DFT results

When a Si–Li defect pair (Si_Ga–Li_Ga) in beta-Ga2O3 (charge +1, at a 4-fold site of Ga, C1 symmetry) is calculated with r²SCAN, the mean distance from Si to 2 O neighbours (for the defect's Si) is 1.633 Å and the net spin moment is 2 μB.
We ran PBEsol at r²SCAN's lattice on Si incorporated on the La sublattice (Si_La) in hexagonal La2O3 (charge -1, Cs symmetry) (remark: the structure may be metastable in r2SCAN) and found that its mean distance from Si to 2 O neighbours (for the defect's Si) is 1.746 Å.